## Sn3ZnPt4Ca2 (P-4m2, tetragonal), Zn_i⁰, 30-atom cell, from the pure elements
DFT-r2SCAN results
defect formation energy: 1.07 eV

## NbFeIrAl (F-43m), neutral Ir-on-Nb antisite, 32-atom cell, from the pure elements
DFT (LDA) results
defect formation energy: 1.24 eV